tetragonal BaGdSb (P4/nmm)
functional: r²SCAN
K0: 37 GPa

monoclinic Br4GeSr4 (C2/m)
functional: r²SCAN
theoretical density: 3.73 g/cm³
energy relative to the most stable decomposition products: -9 meV/atom
cohesive energy: 3.67 eV per atom

spinel CoFe2O4 (Fd-3m)
functional: HSE06
mean atomic volume: 11 A^3/atom

RuIn3 (P42/mnm), (111) surface
functional: r²SCAN
vacuum work function: 4.1 eV

hexagonal InPrRh (P-62m)
functional: r²SCAN
formation energy per atom: -0.8 eV per atom

orthorhombic BeHg2Te3 (Imm2), light: lamp, lifetime: 1, gap: HSE06, bands: semilocal
functional: HSE06, with r2SCAN's spin-orbit correction
calculated bandgap of the PV cell absorber: 0.73 eV

CaAl2Si2-type As2BaCd2 (P-3m1)
functional: mBJ
calculated minimum direct gap minus fundamental gap with the modified Becke–Johnson potential: 0.06 eV

monoclinic CaCr2Se4 (P2/m)
functional: r²SCAN
formation energy per atom: -1.2 eV per atom